monoclinic ZrO2 in P21/c, N on O's site next to N on O's site, charge +1, spin 1/2, on the O site with 3 Zr at a mean 2.09 Å and the O site with 3 Zr at a mean 2.09 Å, about C1 symmetry, nucleus: N with 1 N at 1.35 Å and 2 Zr at 2.11 to 2.21 Å, part of the defect and with the most spin
functional: HSE06
isotropic hyperfine parameter A_iso of ¹⁴N: 23.3 MHz
nitrogen-14 anisotropic hyperfine parameter (A∥ − a)/2: 29.1 MHz
¹⁴N nuclear quadrupole coupling constant: -4.13 MHz
asymmetry parameter of the electric-field-gradient (EFG) tensor: 0.16
local spin population from Voronoi analysis: 0.583 electrons
local s-channel spin population (PAW-sphere projection): 0.015 electrons

bixbyite indium sesquioxide, interstitial oxygen, charge -2, C3 symmetry, local vibrational mode: the 3rd highest of 3, 2-fold degenerate
functional: r²SCAN
remark: less sure, as it changed much in a smaller cell; may lie within the host's longitudinal optical band
fractional contribution of the defect's oxygen atom to the kinetic energy of the mode: 0.13
kinetic-energy weight of the mode on the O neighbor 2.61 Å from the defect's O that ranks first of 3 such atoms: 0.11
kinetic-energy weight of the mode on the O neighbor 2.61 Å from the defect's O that ranks 2nd of 3 such atoms: 0.11
share of the mode's kinetic energy on an O 2.61 Å from the defect's O, the 3rd highest in share of 3 such: 0.11
fractional contribution of a nearby oxygen atom to the kinetic energy of the mode (greater of 2 such contributions): 0.05
fraction of the mode's kinetic energy on a nearby O atom (smaller contribution of 2 such atoms): 0.05

Ir(C2H4)2Cp adsorbed on Ir(211) precovered with 1.6 (Cp) per nm², lateral cell area: 1.82 nm²
functional: RPBE//rev-vdW-DF2
remark: the same calculation in rev-vdW-DF2 missed its lab check on clean surfaces
formation energy (against Ir(C2H4)2Cp(g)): 0.70 eV
change in E_ads with respect to the pristine surface (positive = less strongly bound): 3.04 eV

low-density amorphous InGaZnO4 (5.24 g/cm³), In atom (bonded to 6 O; 3.64 Å from the defect) at an O vacancy with one H 3.1 Å away (charge -1; as H on metal; the missing O was bonded to 1 In, 2 Ga and 1 Zn; the metals nearest to the vacant site are Zn at 1.6 Å, In at 2.0 Å, Ga at 2.3 Å, In at 3.2 Å and Ga at 3.4 Å)
functional: HSE06 on r2SCAN geometries
remark: such values missed their lab check, which had only other elements; a learned potential made the glass; it may ionize in a larger cell; metals trap two of the electrons, and in HSE06 such forms are almost never as stable as charge +1
¹¹⁵In NQCC (C_Q): 283 MHz

isolated Si adatom on Pd(111)
functional: PBEsol
remark: the same calculation in r2SCAN+rVV10 missed its lab check on barriers
activation energy for adatom hopping along the easiest direction: 0.253 eV

YAG (yttrium aluminum garnet), bismuth at the aluminum position, 16a site, CN = 6 (O), d_avg = 1.92 Å
functional: HSE06
remark: spin-orbit coupling matters here, and is left out; the host's gap may be too narrow
(0/2+) defect level above the top of the valence band: 2.50 eV
(0/2+) defect level below the bottom of the conduction band: 3.78 eV

(101) surface of α-cristobalite SiO2 with 4.9 Q³ silanols/nm², band of the Hf-O stretch of O bonded to Hf and Sn (one mode per cell) at the reacting site after the step Sn-O-H* + HfCl4 → Sn-O-HfCl3* + HCl (earlier: SnCl4 binds at O-H and loses Cl as HCl, then H2O replaces the grafted group's Cl with OH, releasing HCl (three times)), A_cell = 1.6 nm²
functional: r2SCAN+rVV10
remark: not checked against measurements; the product may have lower forms; less sure, as it couples to atoms that were held
IR band intensity per simulation cell (electric field along the surface normal): 24 km/mol

bare Cu(100) surface, reaction CoCp(CO)2 → Co(C5H5)(CO)* + CO* (dissociative adsorption), lateral cell area of 1.01 nm²
functional: r2SCAN+rVV10
remark: not checked against measurements
reaction energy relative to the separated reactants: -2.01 eV

(0001) surface of α-Al2O3, hydroxylated with 15.3 bridging OH per nm², reaction O-H* + Al(acac)3 → O-Al(acac)2* + Hacac (first ligand exchange), lateral cell size 1.37 nm²
functional: r2SCAN+rVV10
remark: other bonds change too
newly formed Al–O bond distance in the final state: 1.77 angstrom

wurtzite aluminum nitride, magnesium–magnesium complex (Mg_Al–Mg_Al), charge +1, spin 3/2, about C1 symmetry, nucleus: N with 3 Al at 1.90 to 1.93 Å and 1 Mg at 2.12 Å, 3.27 Å from the atom with the most spin
functional: DD-PBE0 on HSE06 geometries
isotropic hyperfine parameter A_iso of ¹⁴N: 4.91 MHz
nitrogen-14 anisotropic hyperfine parameter (A∥ − a)/2: 9.64 MHz
¹⁴N nuclear quadrupole coupling constant: 4.81 MHz
local spin population from Voronoi analysis: 0.610 electrons

Cr-doped Σ5 (310)[001] symmetric tilt grain boundary of bcc Mo, solute coverage of one atom per 0.78 nm²
functional: PBEsol
remark: the same calculation in r2SCAN missed its lab check
E_seg,min (from a bulk Mo substitutional site, negative if bound): -0.18 eV

gaseous SiMe2(NiPr2), name: (diisopropylamido)dimethylsilicon
functional: binary-encounter-Bethe (BEB) theory on G0W0 levels//ωB97X-D3(BJ)
remark: not checked against measurements
Maxwellian electron-impact ionization rate coefficient at T_e = 2 eV: 1.3e-15 m³/s
Maxwellian electron-impact ionization rate coefficient at T_e = 3 eV: 7.8e-15 m³/s
Maxwellian electron-impact ionization rate coefficient at T_e = 5 eV: 4.5e-14 m³/s
Maxwellian electron-impact ionization rate coefficient at T_e = 10 eV: 2.2e-13 m³/s